Simulation summary

1. cleavage of the Si–Si bond in the Si cluster model SiH(SiH3)F-SiH3 by aqueous OH⁻, 3 further explicit waters, etchant at 1 mol/L, associative path: ωB97M-V/SMD//B3LYP-D4 (remark: this method missed its lab check) Gibbs energy change ΔG for forming the prereaction complex from the separated reactants at 25 °C 34.3 kJ mol⁻¹, Gibbs free energy of the first intermediate (adduct) relative to the separated reactants at 25 °C -20.0 kJ mol⁻¹, free energy of the Si–Si cleavage transition state TS2 at 25 °C relative to the reactants at infinite separation 2.6 kJ mol⁻¹, Gibbs energy of the 2nd intermediate with respect to the infinitely separated reactants at 25 °C (bond ruptured, new group attached to the centre) -5.3 kJ mol⁻¹, free energy of the product complex with respect to the isolated reactants at 25 °C -116.3 kJ mol⁻¹
2. InI3 adsorbed on the α-cristobalite SiO2 (101) surface (4.9 single silanols nm⁻²), coverage 0.61 per nm², intact: r2SCAN+rVV10 shortest bond from adsorbate In to surface O 2.26 Å, O-H(surf)···I hydrogen bond length (shortest, H···I) 2.70 Å, maximum adsorption-induced I–In bond length change 0.050 Å
3. the reaction Ru(dmbd)(CO)3* + O* → Ru(CH3C(CH)C(CH2)CH3)(CO)3* + OH* on Ru(0001), dmbd: 2,3-dimethylbutadiene: r2SCAN+rVV10//rev-vdW-DF2 (remark: this method puts whole depositions too far uphill; a ligand is bound by another atom than usual) reaction energy with each species adsorbed separately 0.40 eV
4. dissociation of adsorbed AlH3Cl into adsorbed AlH3 and Cl on the Al/Ni-terminated NiAl(110) surface: optB88-vdW//rev-vdW-DF2 (remark: the same calculation in rev-vdW-DF2 missed its lab check; no saddle was found on the path; the top lies below the separated reactants or products) activation energy along the proposed path, from the adsorbed reactant 0.54 eV
5. amine-functionalized monoclinic HfO2(001) with 3.8 NH2/nm² and 3.8 OH/nm², both in bridging sites, after HCl adsorption at 3.8 molecules/nm², 1.05 nm² cell: rev-vdW-DF2//r2SCAN+rVV10 (remark: a rebuilt layer, which a real surface needn't reach; the starting surface has a lower form) shift of the vacuum level from the unmodified surface, relative to the potential deep in the slab -0.05 eV
6. fluorinated m-ZrO2(-111), F areal density 18.0 × 10¹⁴ cm⁻², reaction Zr(NMe2)* + F* + HNMe2(g) → Zr(NMe2)2* + HF(g) at a top Zr atom (originally bonded to already come out onto the surface, 6.4 Å from its site, and has 6 F), in a rebuilt form of the surface, 1.33 nm² cell: r2SCAN+rVV10 (remark: not checked against measurements; includes a rearrangement of the surface; the surface has many rebuilt forms, and lower ones may exist; the surface is metastable, as it has a lower form) reaction energy of ligand uptake 0.94 eV
7. gas-phase ion-pair formation e⁻ + MoCpBr2 → MoCpBr⁺ + Br⁻ + e⁻: PBE0-D3(BJ)//ωB97X-D3(BJ) (remark: not checked against measurements) minimum energy thermochemically required for the reaction at 0 K 6.59 eV
8. amorphous InGaZnO4 generated with a cooling rate of 3 K/ps, Zn atom (bonded to 4 O and 1 H; to 5 O without the defect; 1.76 Å from the defect) at an O vacancy holding one H (charge -1; as H on metal; the missing O was bonded to 1 In, 1 Ga and 1 Zn; nearest metals In at 1.7 Å, Ga at 1.8 Å, Zn at 2.1 Å, Zn at 2.8 Å and Ga at 3.1 Å): r2SCAN (remark: such values missed their lab check; a learned potential made the glass; metals trap two of the electrons, and in HSE06 such forms are almost never as stable as charge +1) zinc-67 quadrupolar coupling C_Q 22.8 MHz, quadrupole asymmetry parameter η 0.42
9. bare Mo(110) slab, reaction MoCp2H2 → MoH(C5H5)2* + H* (MoCp2H2 = bis(cyclopentadienyl)dihydridomolybdenum), 1.12 nm² cell: rev-vdW-DF2//r2SCAN+rVV10 (remark: r2SCAN+rVV10 missed its lab check on barriers; a lower path may exist; the adsorbed molecule has a nearly broken bond; the saddle may be that of another motion) transition-state energy relative to the adsorbed state 0.31 eV
10. equilibrium in water between reactants [MoF6(OH)]⁻ + HF and products [MoF7]⁻ + H2O: PBE0-D3(BJ)/SMD//B3LYP-D4 with no outer waters (remark: not checked against measurements, and ωB97M-V/SMD's mean absolute error on binding constants is 8.1 log units) log K_eq at 25 °C 0.6
11. molybdenum disilicide, [1-10] step on the (110) surface, C11b structure, unreconstructed, one layer high, from the vicinal (1 1 -1) surface with terraces 7.8 Å wide, second lowest-energy edge termination in PBEsol at midway chemical potentials, whose least coordinated atom is Si with 5 neighbours, stoichiometric: PBEsol (remark: such dipoles came out smaller than the few measured ones) step dipole per period along the edge (positive values lower the work function) -0.259 D
12. t-ZrO2:Zn (P42/nmc) with 6.25% Zn on the cation sublattice and 3.12% charge-compensating V_O on the O sublattice, stress-free, one quasi-random Zr30Zn2O62 cell: PBEsol (remark: the same calculation in r2SCAN+rVV10 missed its lab check) mean strain-clamped static permittivity, electronic plus ionic 43.0, minimum principal static dielectric constant (clamped, constant strain) 21.8, intermediate principal static dielectric constant at constant strain 51.5, maximum principal static dielectric constant, strain-clamped 55.7